Simulation summary

amorphous SiO2 surface carrying 2.1 × 10¹⁴ OSi(CH3)3/cm² and 2.1 × 10¹⁴ OH/cm², band of the bend of OH bonded to Si (mixed with the motion of the slab's own bonds; Si-O stretch of OH bonded to Si; one mode per cell), 1.5 nm² cell; r2SCAN+rVV10 (remark: such values missed their lab check in r2SCAN+rVV10; one small patch, and a learned potential made the glass); band position (harmonic approximation) 980 cm^-1
beta-Si3N4 (0001) with 6.0 OH and 6.0 NH groups per nm², reaction N-H* + Mo(NMe2)4 → N-Mo(NMe2)3* + HNMe2 (Mo(NMe2)4 = tetrakis(dimethylamido)molybdenum), 1.50 nm² cell; optB88-vdW//r2SCAN+rVV10 (remark: r2SCAN+rVV10 missed its lab check on barriers; a higher saddle may lie on the way; an unconfirmed saddle; its electronic state is in doubt; the slab has a lower form); surface reaction barrier starting from the adsorbed state 1.17 eV; transition-state energy referenced to the reactants at infinite separation 0.12 eV
gas-phase dissociative ionization e⁻ + GaMe(tBu) → GaMe + tBu⁺ + 2 e⁻; PBE0-D3(BJ)//ωB97X-D3(BJ) (remark: not checked against measurements); thermodynamic threshold energy at 0 K 7.68 eV
(0001)-oriented 4H-SiC whose topmost Si atoms each carry one chemisorbed H, tetrakis(dimethylamido)hafnium adsorbed, 0.98 nm² cell, gas at 10 Pa; transition-state theory on ωB97M-V//r2SCAN+rVV10 (remark: not checked against measurements; on the hexagonally stacked one of this polytype's two terraces); lg θeq for molecular adsorption at 250 °C, with no reactions considered -8.8
process MoClBr3(g) + e⁻ → MoClBr2(g) + Br⁺(g) + 2e⁻; ωB97M-V//ωB97X-D3(BJ) (remark: not checked against measurements); thermodynamic threshold energy at 0 K 14.35 eV
bare Ir(111), surface Ir atom (bonded to 9 Ir, and to Cl of the adsorbate; level with the adsorbate-free surface's top heavy atom; one of 4 alike) beside reacted InCl3 (split into Cl2In (on Ir) and Cl (on Ir)), coverage 0.98 per nm²; r2SCAN on r2SCAN+rVV10 geometries (remark: other products may be lower); ground-state Bader charge of Ir 0.05 e; net Bader charge of the core-ionized iridium atom, core-hole charge included -0.11 e; peak-to-peak variation of the initial-state iridium 4f7/2 shift among like atoms 0.14 eV
the gas-phase dissociative electron attachment e⁻ + ZnEt2(NCMe) → ZnEt(NCMe) + C2H5⁻, NCMe: acetonitrile; B2GP-PLYP-D3(BJ)//ωB97X-D3(BJ) (remark: not checked against measurements); thermodynamic threshold energy at 0 K 3.21 eV
the gas-phase dissociation Co(CO)3(NO)⁻ → Co(CO)3 + NO⁻; ωB97M-V//ωB97X-D3(BJ) (remark: not checked against measurements; spin-contaminated); D(0 K) 2.59 eV
zinc blende BP [F-43m], As_B, neutral; DFT (r2SCAN) (remark: rough, as its electronic state depends on the k-points); As self-force constant along the softest principal axis 18.2 eV/Å²; on-site force constant of As along the intermediate principal axis 18.2 eV/Å²; largest eigenvalue of the on-site force-constant matrix of As 18.9 eV/Å²
gaseous Nb(O)Me2, name: dimethyloxoniobium; ωB97M-V//ωB97X-D3(BJ) (remark: a ground state's spin is unsure); Nb 4d weight in the excess-electron MO of the relaxed anion 94 %; H 1s weight in the excess-electron MO of the relaxed anion 4 %; excess-electron orbital RMS radius (optimised anion) 1.4 angstrom
pristine AlN(10-10), C atom (bonded to 3 H and In) of intact adsorbed InMe3, coverage 1.08 per nm²; HSE06 ΔSCF on r2SCAN+rVV10 geometries (remark: its lab check passed, but had no case like this; partly dissociated, with a bond stretched by over 18%; at best metastable, as a reacted form is lower); binding energy Eb of the carbon 1s level with respect to the vacuum level of the surface without adsorbates (calibrated to one measured line) 289.20 eV
a-InGaZnO (In:Ga:Zn = 1:3:6), O atom (of a hydroxyl; neighbours Zn at 1.94 Å (which has 3 O), Zn at 2.01 Å (4 O), Zn at 2.15 Å (4 O); H at 0.994 Å; 0.99 Å from the defect) at interstitial H (charge +1; as a hydroxyl; nearest metals Zn at 2.4 Å, Zn at 2.5 Å, Zn at 2.5 Å, Zn at 2.6 Å and Ga at 2.8 Å); DFT (r2SCAN) (remark: such values missed their lab check; a learned potential made the glass); ¹⁷O C_Q -4.49 MHz; ηQ 0.81
zinc indium gallium oxide (ZnInGaO4) [R3m], Al_In, ordered model, neutral, averaged over directions; HSE06 (partly with r2SCAN force constants) + T-matrix and Boltzmann transport (remark: the same calculation in r2SCAN missed its lab check; the real, disordered material conducts heat much less well); lattice thermal conductivity (LTC) with 1 × 10^17 defects/cm^3 at T = 300 K 25.4 W/(m K); phonon thermal conductivity at 300 K and a defect density of 1 × 10¹⁸ cm⁻³ 25.4 W/(m K); phonon thermal conductivity at 300 K and a defect density of 1 × 10¹⁹ cm⁻³ 25.2 W/(m K); lattice contribution to the thermal conductivity at 300 K with 1 × 10²⁰ defects per cm³ 23.5 W/(m K); lattice thermal conductivity at 300 K for a defect concentration of 1 × 10²¹ cm⁻³ 16.4 W/(m K)
gallium phosphide (GaP) [P63mc], 1/3[2-1-10](0001) slip, in the shuffle set; HSE06 on r2SCAN geometries (remark: not checked against measurements); γus (normal relaxation only) 1606 mJ/m²
one Cr atom on free-standing monolayer 1H-WSe2 with two neighbouring empty Se columns, at the transition state for passing through; r2SCAN+rVV10; sheet deformation energy 2.18 eV
CH2CHC surface species on tetragonal MoSi2(110) with Mo and Si in the outermost layer; rev-vdW-DF2 (remark: this method missed its lab check); formation energy referenced to gas-phase CH4 and H2 2.39 eV
hydrogenated amorphous carbon (a-C:H) with 36% H (modelled as C96H54), one Ar atom, at one cell's lowest site, centred 2.88 Å from the nearest atom of the undisturbed glass, closest contact Ar to H 2.89 Å; rev-vdW-DF2 on r2SCAN+rVV10 geometries (remark: not checked against measurements; the glass is a bond-switching model); solution energy E_sol (gas-phase reference, negative = bound) -0.31 eV
gas-phase abstraction pathway from RhCl(PF3)2 + CH3 to Rh(PF3)2 + CH3Cl; ωB97M-V//ωB97X-D3(BJ) (remark: this method missed its lab check on transition metals' reaction enthalpies); H(products) − H(reactants) at 298 K -2.2 kJ mol⁻¹; ΔrG(100 °C, 1 bar) -8.0 kJ mol⁻¹; ΔrG(200 °C, 1 bar) -9.5 kJ mol⁻¹; ΔrG(300 °C, 1 bar) -10.9 kJ mol⁻¹; ΔrG(400 °C, 1 bar) -12.1 kJ mol⁻¹
a-InGaZnO (In:Ga:Zn = 1:4:1), O atom (bonded to 3 Ga; 1.62 Å from the defect) at interstitial H (charge +1; as a hydroxyl; nearest metals Ga at 2.4 Å, Ga at 2.6 Å, In at 2.6 Å, Ga at 2.8 Å and Ga at 2.9 Å); LAK on r2SCAN geometries (remark: such values missed their lab check; a learned potential made the glass; includes a lasting rearrangement of the glass); ¹⁷O C_Q 4.02 MHz
clean W(110) vs. amorphous SiO2 with 4.1 OH/nm², initial uptake of (cyclopentadienyl)tris(dimethylamido)hafnium after the inhibitor trimethoxy(phenyl)silane (100 Pa; a layer with a one-molecule gap in each cell wherever it stays), precursor at 10 Pa; transition-state theory on optB88-vdW//r2SCAN+rVV10 (no better than guessing on published processes) (remark: r2SCAN+rVV10 missed its lab check on sticking probabilities; first steps on ideal surfaces, not a film's selectivity; one patch of a glass that a learned potential made; the slab has a lower form; this approach missed its lab check on selectivity; uptake on W(110) may be too high); log10[uptake rate on W(110) / uptake rate on SiO2] at 150 °C 0.0; log10[uptake rate on W(110) / uptake rate on SiO2] at 250 °C -0.4; log10[uptake rate on W(110) / uptake rate on SiO2] at 350 °C -1.9
amorphous-phase Si2N2O, reaction Si-N + H2O → Si-OH + H-N of one molecule with one Si-N bond, at one 1.87 Å bond picked for a low product, with the attacked Si bonded to 1 O and 3 N, and the leaving N to 3 Si at angles of 89° and 153° to the bond, at the transition state; r2SCAN+rVV10 (remark: a learned potential made the glass; the highest of 2 saddles; a higher saddle may lie on the way); imaginary frequency (rest of the glass fixed) 587 cm^-1; distance of the departing nitrogen atom from the attacked silicon atom 2.66 angstrom; distance between the attacked Si and the O of the molecule 1.82 angstrom; distance between the O of the molecule and the transferred H 1.11 angstrom; distance between the leaving N and the transferred H 1.63 angstrom
Pd5HgSe [P4/mmm], r2SCAN structure; LAK; a-axis ρ₀λ figure of merit in the constant-mean-free-path approximation 24.2 ×10⁻¹⁶ Ω m²; ρ₀λ product along c (constant mean free path approximation) 27.5 ×10⁻¹⁶ Ω m²; product of bulk resistivity and electron mean free path ρ0λ (constant λ, conductivity averaged over directions) 25.2 ×10⁻¹⁶ Ω m²
surface reaction Al(C2H5)2F(ads) → Al(C2H5)F(ads) + C2H5(ads) on RuAl(100); non-spin-polarized r2SCAN+rVV10//rev-vdW-DF2 (remark: the same calculation in rev-vdW-DF2 missed its lab check; these minima needn't be the lowest); activation barrier of the forward step, referenced to the local minimum just before the saddle point 1.160 eV; reverse Ea from the product-side minimum next to the TS 0.065 eV
gas-phase dissociative ionization e⁻ + AlH(iBu) → AlH⁺ + iBu + 2 e⁻; B2GP-PLYP-D3(BJ)//ωB97X-D3(BJ) (remark: not checked against measurements); thermodynamic threshold energy at 0 K 9.91 eV